Simulation summary

Within Stillinger-Weber (force field), Hg3STe2 [Cmc21] is found to have a cell volume per atom of 31 Å³ per atom.
A neutral vacant barium site in BaZnCr₂O₈ [R3̄, rhombohedral] (48-atom supercell, referenced to the pure elements) was studied in HSE06 (remark: doubtful: it includes the strain energy of another functional's geometry), where its defect formation enthalpy ΔHf equals 12.4 eV.
Within r²SCAN, the (11-20) surface of Ti4CuGaN2 [P-6m2] (5.9 Å film) is found to have a surface energy γ of 2.1 J/m².
Within r²SCAN, zinc-site indium in Zn₂MnPN₄ [Fmm2, orthorhombic] (1-in-8 replacement) (remark: doubtful) is found to have a total spin moment per cell of 0.001 μB and a largest on-site spin moment of 3.679 μB.